1. K2CdGeSe3S (P2): r²SCAN E_f -0.97 eV per atom